Simulation summary

[r2SCAN+rVV10] Cu2BeSnSe4 in I-4, no. 82: net magnetic moment μ = 0.00 μ_B/atom
[PBEsol] Ti2CSb in P63/mmc, (10-11) surface: surface formation energy = 1.62 J/m^2
[PBEsol] Ta8Sn(110) surface in I4/mmm, no. 139: surface formation energy = 2.13 J/m^2
[r²SCAN] Li2TaO3(001) surface in Immm, no. 71: work function Φ = 2.30 eV
[r2SCAN+rVV10] AgCdGaTe3 in Cm, no. 8, neutral vacant cadmium site: vacancy-induced change in total magnetic moment = 0.00 μB
[r2SCAN+rVV10] Sc2Te3 in Fddd, (013) surface: surface formation energy = 0.51 J/m^2
[r²SCAN] grossite (calcium dialuminate): optical permittivity ε_opt = 2.68, min ω_opt(Γ) = 108 1/cm, highest Γ-point phonon frequency including LO–TO splitting = 1007 1/cm
[r²SCAN] Ta2V3Si3(100) surface in I4cm, no. 108: surface formation energy = 2.82 J/m^2
[r2SCAN+rVV10] spinel cadmium aluminate in Fd-3m, no. 227: modulus of rigidity = 71 GPa, Young's modulus = 190 GPa
[r²SCAN] KMnF4 (potassium tetrafluoromanganate(III)) in P21/c, no. 14: computed energy band gap = 1.74 eV
[r²SCAN] Ba3Au3Zn in C2/m: volumetric mass density = 8.07 g/cm³, energy relative to competing phases = 13 meV per atom, E_coh = 3.24 eV/atom, N(EF) = 0.66 per eV per atom
[r²SCAN] orthorhombic platinum silicide(011) surface: surface formation energy = 1.23 J/m^2
[r²SCAN] BaYMg17 in R3m, no. 160: formation enthalpy = -0.04 eV/atom
[G₀W₀@r2SCAN (with r2SCAN's spin-orbit coupling added)] AgIn3As2Se2 in Fmm2, no. 42: computed lowest direct energy gap at the G0W0 level including spin–orbit interaction = 0.32 eV, computed difference between the direct and fundamental band gaps (G0W0+SOC) = 0.00 eV
[r²SCAN] Y3Cu2Ga in Cmcm, no. 63: B0 = 69 GPa
[r2SCAN, against HSE06's band edges] V2Te2O9 in Fdd2, no. 43, antimony on the tellurium site: defect donor level below the conduction band edge = 2.02 eV, energy of the defect's acceptor level (E_VBM = 0) = 1.57 eV, deepest defect level measured from the nearest band edge = 1.57 eV
[r2SCAN+U] BaNd2NiO5 in Immm, no. 71: volumetric mass density = 7.00 g/cm³, energy relative to competing phases = -9 meV per atom
[r2SCAN+rVV10] LiCd2GaTe4(105) surface in I-4, no. 82 (remark: perhaps lowered by a distortion): surface formation energy = 0.49 J/m^2
[r2SCAN+rVV10] YAgCd2 in Cmcm: modulus of rigidity = 25 GPa, Young's modulus = 67 GPa
[r²SCAN] CoRu6In in P4/mmm, no. 123 (remark: the magnetic order is undecided): net magnetic moment μ = 0.29 μ_B/atom
[r²SCAN] SrNbO3 in Pnma, no. 62, phosphorus in an interstitial position: E_bind (single P interstitial) = -2.49 eV, ΔV_rel(P_i) = 9.1 Å³, change in total magnetic moment of the cell on adding one P atom = 0.89 μB
[r²SCAN] Pd13B2(03-2) surface in P-1, no. 2: surface formation energy = 1.73 J/m^2
[r²SCAN] Sr8Cu3In4N5(011) surface in Immm, no. 71: surface formation energy = 0.71 J/m^2
[the study of doping limits (r2SCAN+rVV10, against HSE06's band edges)] Mg3HgTe4 in I-42m, no. 121: E_pin(p-type) − E_VBM = 0.30 eV, E_CBM − E_pin for n-type doping = 0.34 eV, lower of the n-type and p-type doping limits = 0.30 eV
[r²SCAN] rhombohedral gadolinium oxyfluoride: volumetric mass density = 7.70 g/cm³, energy relative to competing phases = -43 meV per atom, E_coh = 6.69 eV/atom; vs lab value: GdOF (phase not stated): density = 7.67 g/cm³
[r²SCAN] triclinic CaGe2O5, neutral vacant calcium site, Ca-rich: defect formation enthalpy ΔHf = 10.52 eV
[r2SCAN+rVV10] Fe3Ni2N(111) surface in P4132, no. 213: surface formation energy = 2.48 J/m^2
[r²SCAN] rhombohedral cadmium titanate(0001) surface: surface formation energy = 0.85 J/m^2
[RPA on RPBE's orbitals, for r2SCAN's lowest face] LaIr5 in P6/mmm, no. 191: surface energy in the random phase approximation = 2.04 J/m^2
[r²SCAN] chalcopyrite CuBSe2(110) surface: IP = 5.28 eV
[r2SCAN+rVV10] In2TeS5 in P1, no. 1: self-trapped hole level depth = 0.85 eV, STH binding energy = 0.34 eV
[r²SCAN] Fe7Ga3 in R-3m, (11-20) surface: surface formation energy = 1.71 J/m^2